Li on the Ca site in triclinic Ca4 N4 Ti1 (space group P-1) (site 2i at 0.26 0.77 0.52, in the growth that favours it most) was studied in r2SCAN with HSE06 band edges (remark: further charges may be stable), where its formation energy with the Fermi level at midgap equals 1.07 eV. the monoclinic Se5 Sn1 (100) surface (space group C2/m) (terminated by 2 Se over SnSe) was studied in r2SCAN+rVV10, where its γ_surf equals 0.2 J/m2. The (10-1) surface of Mg6SeS5 (space group C2/m) (ending in Mg6SeS5 over Mg6SeS5, from the bulk band edges) was studied in HSE06, where its ionization energy equals 5.8 eV. Within DD-RSH-CAM, Li on the Zn site in orthorhombic P2 Sr2 Zn1 (space group Ibam) is found to have a (−/0) acceptor level above the valence band of 0.02 eV and a (−/0) acceptor level below the conduction band of 1.59 eV. P on Si's site next to interstitial H in beta-Si3N4 (space group P63/m) was studied in HSE06 (remark: shallow levels aren't counted), where its highest stable q equals 2 e. Within r2SCAN with HSE06 band edges, a vacant O site in triclinic K4 O4 Sn1 (space group P-1) (site 2i at 0.03 0.8 0.88) (remark: further charges may be stable) is found to have a ZPL for capture of a valence-band hole (initial charge state 0) of 2.16 eV, a reorganisation energy λ for hole capture by a centre of charge 0 of 0.81 eV, a mean energy of the phonons coupled to hole capture by a centre of charge 0 of 47 meV, a Huang–Rhys factor (lower bound) for hole capture in the 0 charge state of 17.4, a classical barrier ΔEb for non-radiative hole capture in the 0 charge state of 0.56 eV and a PL band maximum ħω_max for radiative capture of a VBM hole in charge state 0 of 1.35 eV. The (100) surface of Al2IrO6 (space group P42/mnm) (ending in O (out of 3 O) over 2 O (out of 3 O) and Al2Ir) was studied in r2SCAN, where its displacement of surface oxygen atoms away from the middle of the slab equals 0.00 Å. Al on Ti's site in Mg6TiO8 (space group Fm-3m) was studied in r2SCAN with HSE06 band edges (remark: further charges may be stable), where its unpaired electron count at charge 0 equals 1 and its unpaired electron count at charge -1 equals 0.00. Within r2SCAN, the orthorhombic Ni1 P1 (001) surface (space group Cmc21) (terminated by P over Ni) is found to have a vacuum work function of 5.0 eV. Within HSE06, As on the Se site in trigonal In1 Se3 Si1 (space group P-31m) is found to have a (+/3+) transition level above the valence band of 0.69 eV, a (+/3+) transition level below the conduction band of 0.94 eV, a (−/+) transition level above the valence band of 0.86 eV and a (−/+) transition level below the conduction band of 0.77 eV. the monoclinic Ga1 Pd1 Y2 (001) surface (space group P21/m) (terminated by Y over Pd) was studied in r2SCAN, where its γ_surf equals 1.3 J/m2. Within r2SCAN+U+rVV10, the triclinic Br3 Rb1 Ti1 (001) surface (space group P-1) (terminated by RbBr over 2 Br) is found to have a displacement of surface bromine atoms away from the middle of the slab of 0.03 Å and a displacement of surface rubidium atoms away from the middle of the slab of -0.37 Å.